According to r²SCAN+rVV10, the reaction O-H* + Ru(tmm)(CO)3 → O-Ru(CO)3(tmm·H)* (Ru(tmm)(CO)3 = tricarbonyl(trimethylenemethane)ruthenium) at a full inhibitor layer of butylphosphonic acid (bound by BuPO3H2 → PC4H10O3* + H*; 2.8 per nm²), less one molecule per cell, on OH-terminated wz-CoO(0001), 5.7 bridge-bonded OH per nm², a model for cobalt's native oxide (1.40 nm² supercell) (remark: not checked against measurements; the reference layer relaxed to a lower form) has a TS energy relative to separated reactants of 0.63 eV, a ΔE‡ (from the adsorbed state) of 1.61 eV, a ΔETS = ETS(with inhibitor) − ETS(without inhibitor), best site on each surface of 0.43 eV and a reaction energy to the adsorbed products, relative to the separated reactants of -0.59 eV.
At the transition-state theory on r²SCAN+rVV10 level, the reaction MoH(C5H5)2* + H2 → MoH2(C5H5)2* + H* (with that H on an atom that held the fragment, and then MoC10H12 leaves to the gas) on β-Si3N4(0001) with 6.0 OH and 6.0 NH per nm², carrying the product of O-H* + MoCp2H2 → O-MoH(C5H5)2* + H2 (1.50 nm² cell, gas at 10 Pa) (remark: not checked against measurements; the slab has a lower form) shows an activation energy for reaction out of the adsorbed state from the Arrhenius equation at 250 °C of 1.41 eV, a log10 of the first-order pre-exponential factor for reaction of the adsorbed species in s⁻¹ at 250 °C of 10.5, a log10 of the first-order rate constant for reaction of the adsorbed species, in s⁻¹, at 250 °C of -3.1, a log10 of the rate constant of the reverse reaction in s⁻¹ at 250 °C of -2.1, a −kB d ln k_des/d(1/T) of the gaseous product at 250 °C of 0.80 eV and a log10 of the prefactor of desorption of the gaseous product in s⁻¹ at 250 °C of 18.3.
At the r²SCAN+rVV10 level, HfCl4 adsorbed on a full inhibitor layer of butanethiol (bound by BuSH → C4H9S* + ½ H2; 5.9 per nm²) on pristine Cu(100) (1.01 nm² supercell) shows a d(Hf_mol···H_inh), shortest of 2.85 angstrom, a h(Hf) of the precursor above the uppermost heavy atom of the unperturbed layer of 3.2 angstrom and a Q_Bader(adsorbate) of -0.05 e.
According to optB88-vdW//r²SCAN+rVV10, bis(hexafluoroacetylacetonato)copper adsorbed on pristine Ru(0001) (1.57 nm² supercell) (remark: not checked against measurements; crowded by its periodic images; the adsorbed molecule has a nearly broken bond) has an adsorption energy for molecular (undissociated) adsorption, negative if favourable of -4.63 eV.
At the transition-state theory on r²SCAN+rVV10 level, the reaction Y(MeCp)3 → C18H20Y* + H* (by C-H scission; Y(MeCp)3 = tris(methylcyclopentadienyl)yttrium) at a full inhibitor layer of aniline (bound by aniline → C6H6N* + ½ H2; 2.7 per nm²) on pristine W(110) (supercell area 1.48 nm², p_gas = 10 Pa) (remark: not checked against measurements; the inhibitors move aside, over an unknown barrier; with estimated vibrations) shows an activation energy for reaction out of the adsorbed state from the Arrhenius equation at 250 °C of 0.94 eV, a log10 of the first-order pre-exponential factor for reaction of the adsorbed species in s⁻¹ at 250 °C of 11.4, a log10 of the first-order rate constant for reaction of the adsorbed species, in s⁻¹, at 250 °C of 2.4, a log10 of the rate constant of the reverse reaction in s⁻¹ at 250 °C of 6.4 and a base-10 logarithm of the reactive sticking coefficient, 250 °C of -6.4.
At the rev-vdW-DF2//r²SCAN+rVV10 level, the reaction Ru(tmm)(CO)3 → Ru(tmm)(CO)2* + CO (Ru(tmm)(CO)3 = tricarbonyl(trimethylenemethane)ruthenium) on Si(100)-(2×1), with one OH and one H on each dimer, and every OH on the same side of the row (1.18 nm² cell) (remark: r2SCAN+rVV10 missed its lab check on barriers) shows a ΔE‡ (from the adsorbed state) of 1.68 eV and a TS energy relative to separated reactants of 1.17 eV.
According to transition-state theory on ωB97M-V//r²SCAN+rVV10, H2 adsorbed on methylated amorphous SiO2 (a model of SiOCH), with 2.8 Si-CH3 and 1.4 OH per nm², carrying the product of O-H* + Ru(acac)2(CO)2 → O-Ru(acac)(CO)2* + Hacac (1.45 nm² supercell) (remark: not checked against measurements; one patch of a glass that a learned potential made; the slab may have a lower form) has an Arrhenius activation energy for molecular desorption (250 °C) of 0.41 eV, a lg(k_des/s⁻¹), molecular desorption, T = 150 °C of 10.6, a lg(k_des/s⁻¹), molecular desorption, T = 250 °C of 11.5, a lg(k_des/s⁻¹), molecular desorption, T = 350 °C of 12.1 and a lg(k_des/s⁻¹), molecular desorption, T = 450 °C of 12.6.
According to transition-state theory on HSE06-D3(BJ)//r²SCAN+rVV10, ZrCl4 adsorbed on a full inhibitor layer of (dimethylamino)trimethylsilane (bound by SiMe3(NMe2) + H* → SiC3H9* + C2H7N; 2.5 per nm²) on a-HfO₂ (6.7 OH/nm²) (1.19 nm² supercell) (remark: not checked against measurements; one patch of a glass that a learned potential made; with estimated vibrations) has an Arrhenius activation energy for molecular desorption (250 °C) of 1.47 eV, a lg(k_des/s⁻¹), molecular desorption, T = 150 °C of 1.5, a lg(k_des/s⁻¹), molecular desorption, T = 250 °C of 4.9 and a lg(k_des/s⁻¹), molecular desorption, T = 350 °C of 7.1.